| Crystal | Symmetry | Case | Theory | Remark | Result |
|---|---|---|---|---|---|
| amorphous In-Ga-Zn-O (In:Ga:Zn = 1:3:6) | - | H atom (neighbours Ga at 1.56 Å (which has 3 O); nearest O at 2.79 and 2.86 Å) at an O vacancy holding one H (charge +1; as H on metal; the missing O was bonded to 1 In, 1 Ga and 1 Zn; nearest metals Ga at 2.0 Å, Zn at 2.3 Å, In at 2.7 Å, Zn at 3.3 Å and Zn at 3.5 Å) | LAK on r²SCAN geometries | such values missed their lab check, which had only other elements; a learned potential made the glass; includes a lasting rearrangement of the glass | quadrupolar coupling C_Q(²H) 0.078 MHz; electric field gradient asymmetry parameter 0.01 |
| clean amorphous InGaZnO₄ surface | - | C atom (in C2H5Zn; bonded to 2 H, C and Zn) of reacted ZnEt2 (split into C2H5Zn (on O) and C2H5 (on In)), coverage 0.86 per nm² | r²SCAN ΔSCF on r²SCAN+rVV10 geometries | its lab check passed, but had no case like this; one small patch, and a learned potential made the glass; other products may be lower | C 1s binding energy (referenced to the vacuum level of the adsorbate-free surface, calibrated to one measured line) 288.83 eV |
| cubic calcium fluoride | - | F–H complex (Fᵢ–Hᵢ), charge 0, atom: F with 1 H at 1.00 Å, 8 F at 2.32 to 2.47 Å and 5 Ca at 2.63 to 2.85 Å, part of the defect | PBEsol ΔSCF on r²SCAN geometries | such values missed their lab check, which had only other elements | F 1s binding energy shift with respect to the pristine bulk 1.81 eV |
| clean TiN(100) surface | - | reaction [C5H4N]* + Ru(EtCp)2 → EtCp* + [C5H4N]Ru(EtCp)* (Ru(EtCp)2 = bis(ethylcyclopentadienyl)ruthenium) at a full inhibitor layer of pyridine (bound by pyridine → C5H4N* + ½ H2; 4.5 per nm²), 1.78 nm² cell, gas at 10 Pa | transition-state theory on optB88-vdW//r²SCAN+rVV10 | not checked against measurements; from a constrained structure, not a true saddle; with estimated vibrations | activation energy of the reaction from the adsorbed state, from the local Arrhenius slope at 250 °C 8.32 eV; decadic logarithm of the rate coefficient in s⁻¹ for reaction out of the adsorbed state at 250 °C -66.7; log10 of the reactive sticking probability at 250 °C -77.8 |
| clean CoSi₂(111) terminated by a Si-Co-Si trilayer | - | (dimethylamino)trimethylsilane adsorbed, 1.10 nm² cell | transition-state theory on optB88-vdW//r²SCAN+rVV10 | not checked against measurements | Ea(molecular desorption, 250 °C) in the Arrhenius rate law 0.84 eV; lg(k_des/s⁻¹), molecular desorption, T = 150 °C 9.0; lg(k_des/s⁻¹), molecular desorption, T = 250 °C 10.9; lg(k_des/s⁻¹), molecular desorption, T = 350 °C 12.2; lg(k_des/s⁻¹), molecular desorption, T = 450 °C 13.1 |
| gas-phase reaction CoO(OH)⁻ → CoO + OH⁻ | - | - | ωB97M-V//ωB97X-D3(BJ) | not checked against measurements | dissociation energy D_0 4.58 eV |
| InN (indium nitride) | - | Ga substitutional on In, neutral, 1e20 defects/cm³ | HSE06 (partly with r²SCAN force constants) + T-matrix and Boltzmann transport | the same calculation in r2SCAN missed its lab check | ⟨τph-def⁻¹⟩ at 0.5 THz (mass difference only) 0.0027 ns⁻¹; ⟨τph-def⁻¹⟩ at 1 THz (mass difference only) 0.043 ns⁻¹; ⟨τph-def⁻¹⟩ at 1.5 THz (mass difference only) 0.22 ns⁻¹; ⟨τph-def⁻¹⟩ at 2 THz (mass difference only) 0.73 ns⁻¹; ⟨τph-def⁻¹⟩ at 3 THz (mass difference only) 8.1 ns⁻¹; ⟨τph-def⁻¹⟩ at 4 THz (mass difference only) 20 ns⁻¹ |
| RhAl(110)/FE-Hf₀.₅Zr₀.₅O₂(001) (Pca2_1)/RhAl(110) junction at zero bias (short circuit) | - | 8 cation planes thick, ordered alloy, CsCl-type RhAl strained to fit the film, abrupt single-domain model, polarization counted from cubic fluorite, planes counted from the interface that the polarization points away from | r²SCAN+rVV10 | not checked against measurements | DOS(EF) of cation plane 1 0.047 per eV per cation; DOS(EF) of cation plane 2 0.0020 per eV per cation; DOS(EF) of cation plane 3 0.00017 per eV per cation; DOS(EF) of cation plane 4 1.6e-05 per eV per cation; DOS(EF) of cation plane 5 3.2e-05 per eV per cation; DOS(EF) of cation plane 6 0.00038 per eV per cation |
| CrB-type AlHf | Cmcm, orthorhombic | (001) top surface, current in that plane and perpendicular to [100], single crystal with fully diffuse surfaces | r²SCAN + a Boltzmann size-effect model | not checked against measurements; its bulk resistivity comes from a calculation that missed its lab check | thin-film resistivity at 295 K and 5 nm thickness 63.5 micro-ohm cm; thin-film resistivity at 295 K and 10 nm thickness 53.3 micro-ohm cm; thin-film resistivity at 295 K and 20 nm thickness 48.3 micro-ohm cm |
| AlN (aluminum nitride) | - | Ge substitutional on N, net spin 2 μB at charge +3 and 3 μB at charge +2 | hybrid DFT (HSE06) | one charge is never the lowest (negative U); a lower electronic state was found; such values missed their lab check | relaxation energy in charge state +3, from the equilibrium geometry of charge state +2 0.98 eV; relaxation energy in charge state +2, from the equilibrium geometry of charge state +3 2.62 eV |
| gaseous NbF3 | - | name: niobium trifluoride | ωB97X-D3(BJ) | a ground state's spin is unsure | Hirshfeld partial charge on niobium 0.85 e; minimum Hirshfeld atomic charge q(F) -0.29 e; Hirshfeld charge of the most positive fluorine atom -0.27 e; Hirshfeld ρs(Nb) 1.87; least positive Hirshfeld spin population of any fluorine atom 0.01; maximum Hirshfeld Nα − Nβ on one F atom 0.06 |
| tetragonal lead titanate | - | W at an interstitial site | hybrid DFT (HSE06) | a lower state may be missing; an unsure finite-size correction; the guest may have taken a host atom's site; this method missed its lab check on levels | ZPL for capture of a valence-band hole (initial charge state +5) 1.74 eV; reorganization energy for hole capture by the q = +5 defect 0.98 eV; mean phonon energy ħω for hole capture at q = +5 67 meV; Huang–Rhys factor (lower bound) for hole capture in the +5 charge state 14.7; classical activation energy for non-radiative capture of a hole by the defect with charge +5 0.14 eV; peak emission energy Eem for hole capture at charge +5 (if radiative) 0.76 eV |